Simulation summary

Task: estimate the RPBE ΔSCF on r2SCAN+rVV10 geometries result for a surface Ti atom (bonded to 5 N, and to C of the adsorbate; 0.1 Å below the adsorbate-free surface's top heavy atom; one of 2 alike) beside the adsorbed product of the step RuCp2 → Ru(C5H5)* + C5H5* on bare TiN(100) (coverage 0.86 per nm²) (remark: its lab check passed, but had no case like this; its calibration, in a metal, may not carry over; the product may have lower forms).
Answer: Ti 2p3/2 XPS peak position on a Fermi-referenced binding-energy scale calibrated with one measured line 454.91 eV

Task: estimate the LAK on r2SCAN geometries result for an In atom (with a share of the trapped electrons; neighbours O at 2.19, 2.20 and 2.21 Å; nearest metal Zn at 2.75 Å; 1.45 Å from the defect) at an O vacancy (charge 0; the missing O was bonded to 1 In, 1 Ga and 2 Zn; nearest metals In at 1.4 Å, Zn at 1.8 Å, Zn at 2.6 Å, Ga at 3.0 Å and Ga at 3.6 Å) in amorphous In-Ga-Zn oxide (In:Ga:Zn = 3:1:2) (remark: such values missed their lab check, which had only other elements; a learned potential made the glass).
Answer: ¹¹⁵In NMR quadrupolar coupling parameter C_Q -286 MHz and quadrupolar asymmetry parameter η_Q 0.51

Task: estimate the DD-PBE0 on HSE06 geometries result for Os_{Ga} in IGZO (InGaZnO4) (P2/m) (Ga and Zn ordered in rows, charge +3, spin 1, about Cs symmetry, nucleus: Os with 5 O at 1.76 to 2.06 Å, part of the defect and with the most spin).
Answer: integrated spin magnetization in the atom's Voronoi volume 1.227 electrons

Q: What does PBEsol with a finer k-mesh on r2SCAN+rVV10 geometries give for an MFM capacitor at 0 V (ferroelectric: Pca21 Hf0.5Zr0.5O2 (111), both electrodes: Pd (111)) (thickness = 6 cation planes, ordered alloy configuration, misfit strain applied to the fcc Pd electrodes, abrupt interfaces and a single domain assumed, polarization w.r.t. nonpolar cubic fluorite) (remark: the same calculation in r2SCAN+rVV10 missed its lab check; includes any change in the interface's bonding)?
A: The n-type Schottky barrier for P away from the electrode relative to P toward it is 0.15 eV.

Q: What does HSE06-D3(BJ)//r2SCAN+rVV10 with a CCSD(T) cluster correction give for the reaction H2O → OH* + H* (dissociative adsorption) on bare α-quartz SiO2(0001), closed by siloxane bridges (1.44 nm² cell) (remark: not checked against measurements)?
A: The E_ads before reaction (negative = bound) is -0.18 eV.

Q: What does r2SCAN give for F at the Σ5 CSL twist boundary on the (001) plane of fcc Rh (occupying Rh lattice sites, 2.77 solutes per nm²) (remark: the solute changed the boundary's structure)?
A: The shortest F–Rh interatomic distance is 2.07 Å, the Bader charge of the F solute is -0.68 e and the normal expansion relative to the clean grain boundary is -0.05 Å.

Task: estimate the G₀W₀@r2SCAN + r2SCAN relaxation energies result for H on P's site in zinc-blende BP (F-43m) (remark: not converged with the cell's size; not checked against measurements).
Answer: (+1/0) defect level above the top of the valence band 0.69 eV and acceptor ionization energy (0/−1) 1.78 eV

Task: estimate the r2SCAN+rVV10 result for the reaction SiCl4 → SiCl3* + Cl* (dissociative adsorption) on clean ruthenium (0001) surface (in-plane supercell area 1.01 nm²) (remark: not checked against measurements; other bonds change too).
Answer: energy change on going from the separated reactants to the product -3.46 eV

Q: What does rev-vdW-DF2//r2SCAN+rVV10 give for (dimethylamino)trimethylsilane adsorbed on bare WC(0001), ending in W (in-plane cell area 0.88 nm²) (remark: not checked against measurements; a lower, reacted state exists)?
A: The energy change on adsorption of the intact molecule (negative if bound) is -1.14 eV.

Q: What does PBE0-D3(BJ)//ωB97X-D3(BJ) give for the gas-phase dissociation MoOCl(OtBu) → MoO(OtBu) + Cl (remark: not checked against measurements)?
A: The dissociation energy at 0 K is 4.32 eV.

Q: What does r2SCAN+rVV10//rev-vdW-DF2 give for the reaction BC* → B* + C* on Ni-terminated δ-Ni2Si(100) (axes b < a < c) (remark: the same calculation in rev-vdW-DF2 missed its lab check)?
A: The intrinsic activation energy of the surface step, from the adsorbed reactant is 1.49 eV.

Q: What does LAK ΔSCF on r2SCAN geometries give for an In atom (with a share of the trapped electrons; neighbours O at 2.13, 2.16, 2.22 and 2.26 Å; nearest metal In at 2.80 Å; 2.09 Å from the defect) at an O vacancy holding one H (charge -1; as H on metal; the missing O was bonded to 2 In and 2 Ga; nearest metals Ga at 2.0 Å, In at 2.1 Å, In at 2.2 Å, Ga at 2.2 Å and In at 3.5 Å) in amorphous In-Ga-Zn oxide (In:Ga:Zn = 3:2:1) (remark: not checked against measurements; a learned potential made the glass; metals trap two of the electrons, and in HSE06 such forms are almost never as stable as charge +1; without the cell's charged background, about 0.2 eV higher per unit of positive charge)?
A: The In 3d core-level binding energy shift relative to the In average in the defect-free film is -0.48 eV.

Q: What does scalar-relativistic LDA give for an isolated Rb⁰–Ba⁰ atom pair (lowest electronic state found, unrestricted calculation) (remark: unlike r2SCAN's)?
A: The number of spin-up minus spin-down electrons with the atoms 1.5 Å apart is 1.

Task: estimate the rev-vdW-DF2 result for the surface reaction CH3N(CH3)CH2C(CH3)O* + O* ⟶ CH3N(CH3)CH2C(CH2)O* + OH* on the Cu(111) slab.
Answer: breaking C-H bond distance at the TS 1.38 Å, length of the forming H-O bond in the transition state 1.24 Å, magnitude of the TS imaginary frequency with the slab atoms held fixed 1088 cm-1, net Bader charge of the adsorbate at the transition state -1.06 e and E_ZPE(TS) − E_ZPE(IS) -0.11 eV

Task: estimate the HSE06 result for Nb_{Si} in silicon (Si) (μ_tot(q = +1) = 0 μB, μ_tot(q = 0) = 1 μB).
Answer: total mass-weighted distortion ΔQ (+1/0) 9.56 amu^½ Å and maximum ionic displacement between the +1 and 0 charge states 0.86 Å

Task: estimate the PBE0-D3(BJ)//ωB97X-D3(BJ) result for the gas-phase dissociative electron attachment e⁻ + RuCp(SiH3)(CO) → RuCp(CO)⁻ + SiH3 (remark: not checked against measurements).
Answer: thermochemical threshold at 0 K 2.20 eV